Calculated properties

formula  system  method  remark  result
third intermediate, H2PO4⁻(aq) cleavage of Si-N in Si(NH2)F2-N(SiH3)2 (Si₃N₄ cluster)  3 further explicit waters, etchant at 1 mol/L, associative path; at this point: adduct  ωB97M-V/SMD//B3LYP-D4  -  Wiberg bond index (WBI) for the Si-N bond to the departing group 0.63; IAO net charge q(Si) of the central atom 1.84 e; partial charge on the leaving nitrogen from intrinsic atomic orbital analysis -1.32 e
an extra Ag atom in borosilicate glass with four B to 15 Si  charge 0, mean over cells' lowest sites  r2SCAN  this method missed its lab check; the glass is a bond-switching model  first-neighbour distance of the Ag atom 3.26 Å